With r2SCAN, we obtain for PdRe₃Ta₄ (P4/mmm) an atomic volume of 16.3 A^3/atom.

Calculations on Li2CdSiSe4 (Pna21) with r2SCAN yield a total magnetic moment per atom of 0.00 μB/atom.

With r2SCAN, we obtain for WYSbO₆(011) (P2₁2₁2₁) a surface energy γ of 0.46 J/m2.

With HSE06, as a correction to r2SCAN+rVV10, we obtain for pyrochlore Ta₂Hg₂O₇(211) (remark: a learned potential puts a cut that couldn't be used 0.35 J/m² lower) an IP (HSE06) of 7.35 eV and a depth of the HSE06 conduction band minimum below the vacuum level of 5.22 eV.

Calculations on Cu₃SiTe₄ (I4̄2m) with HSEsol yield a formation energy of -0.17 eV atom⁻¹.

With r2SCAN+U, we obtain for Al₃FeLa₄O₁₂ (R3̄c) an atomic volume of 11.2 A^3/atom.

With r2SCAN, we obtain for Zn₃Ni₂Si (Fd3̄m) a theoretical density of 7.64 g/cm³, an energy above the convex hull of competing phases of -22 meV/atom, an energy of cohesion of 3.39 eV atom⁻¹ and an electronic density of states at the Fermi level N(EF) of 0.28 per eV per atom.

With r2SCAN, we obtain for MgNiIr5CdB2 (P2/m) an adsorption energy of H₂O relative to that of NH₃ at the r²SCAN level of 0.48 eV.

With r2SCAN, we obtain for Sn₃AgSr (I4mm) a shear modulus of 10 GPa and an elastic modulus (E) of 27 GPa.

Calculations on ZnCuPt₂ (P4/mmm) with r2SCAN yield a theoretical density of 15.61 g/cm³, an energy above the convex hull of competing phases of 0 meV/atom, an energy of cohesion of 4.58 eV atom⁻¹ and an electronic density of states at the Fermi level N(EF) of 0.35 per eV per atom.

With r2SCAN, we obtain for LaTa3O9 (Pnma) a bulk modulus B0 of 189 GPa.

Calculations on Mg₄SrLi₄(110) (I4/mmm) with RPBE yield an E_ads(N) from RPBE of -0.94 eV.

Calculations on Bi₂SrO₄ (I4/mmm) with r2SCAN yield an atomic volume of 18.1 A^3/atom.

With r2SCAN, we obtain for Zr₅Te₄ (I4/m) a total magnetic moment per atom of 0.00 μB/atom.

With r2SCAN, we obtain for TiSbTe(110) (P4/nmm) a surface energy γ of 0.20 J/m2.

Calculations on sulfur-site chlorine in SnTiAg₄S₆ (P3) with derived from HSE06, and from a hydrogen-like model (on r2SCAN+rVV10's band mass), and from the study of a defect (r2SCAN+rVV10, against HSE06's band edges) yield an ionised-donor formation energy ΔEf at the CB minimum of 0.13 eV.